First-principles data

G₀W₀@r2SCAN (with r2SCAN's spin-orbit coupling added) predicts that Li2Sr2Sn2Te5 (space group P-3m1) has a computed smallest direct gap from G0W0 with spin-orbit coupling of 1.23 eV and a computed difference between the direct and fundamental band gaps (G0W0+SOC) of 0.00 eV.